Calculated properties

r²SCAN+rVV10 run on silicon dangling bond with two silicon back bonds and one oxygen back bond near the interface of aluminum-doped HfO2 on SiO2/Si(001), 0.4 Å into the Si from interface 4, the lower (001) face of Si against SiO2, total charge 0, reaction: Si• + H2 → Si-H + H (remark: one path at one site in one model; the released atom ends up bonded, not free; an end point may not be fully relaxed; the same calculation in HSE06 missed its lab check) finished: energy of the final state with respect to the neutral dangling bond plus free H2 = -0.03 eV